Q: What does r²SCAN ΔSCF on r²SCAN+rVV10 geometries give for a surface Al atom (bonded to H and 9 Al; 0.2 Å above the adsorbate-free surface's top heavy atom) beside the adsorbed product of the step N2H4 → NHNH2* + H* (N2H4 dissociates at a bond to H) on clean (111) surface of aluminum (at a coverage of 0.91/nm²) (remark: its lab check passed, but had no case like this; the product may have lower forms)?
A: The BE(Al 2p3/2) relative to the Fermi edge with single-line experimental calibration is 72.62 eV, the aluminum 2p3/2 core-electron binding energy shift (ΔCEBE) from the same level in the substrate is -0.03 eV, the Al 2p3/2 initial-state shift vs. the substrate line is -0.14 eV and the Al 2p3/2 core-level shift from the substrate line (final-state part only) is 0.11 eV.

Task: estimate the HSE06 ΔSCF on r²SCAN+rVV10 geometries result for a surface Al atom (bonded to F and 3 N; 1.7 Å below the adsorbate-free surface's top heavy atom) beside intact adsorbed BCl3 on AlN(0001) with 75% F coverage relative to the top-layer Al sites (at a coverage of 1.00/nm²) (remark: its lab check passed, but had no case like this; the slab has an unscreened polarization field; the slab's own field lowers the top's lines by roughly 0.55 eV against the substrate's; its calibration, in a metal, may not carry over; a bond of the surface opens).
Answer: binding energy E<sub>b</sub> of the aluminum 2p3/2 level with respect to the vacuum level of the surface without adsorbates (calibrated to one measured line) 79.73 eV

Task: estimate the r²SCAN ΔSCF on r²SCAN+rVV10 geometries result for a surface Al atom (bonded to 3 O, and to Cl of the adsorbate; 0.3 Å above the adsorbate-free surface's top heavy atom) beside intact adsorbed WOCl4 on clean α-Al<sub>2</sub>O<sub>3</sub>(0001) (at a coverage of 0.73/nm²) (remark: its lab check passed, but had no case like this; partly dissociated, with a bond stretched by over 18%; its calibration, in a metal, may not carry over; at best metastable, as a reacted form is lower; a bond of the surface opens).
Answer: binding energy E<sub>b</sub> of the aluminum 2p3/2 level with respect to the vacuum level of the surface without adsorbates (calibrated to one measured line) 78.86 eV